| compound | symmetry | case | method | instantaneous local magnetic moment along one axis from DMFT on the frontier bands [μB] |
|---|---|---|---|---|
| Mg4VO5 | R-3m | bands: r2scan, kelvin: 600 | r2SCAN+DMFT on the frontier bands at 600 K | 2.97 |
| VO2 | Pbcn | u: 3.1, j: 0.47, bands: r2scan, kelvin: 600 | r2SCAN+DMFT on the frontier bands at 600 K with U = 3.1 eV and J = 0.47 eV | 1.03 |
| Li2RhO3 | C2/m | bands: r2scan, kelvin: 600 | r2SCAN+DMFT on the frontier bands at 600 K | 1 |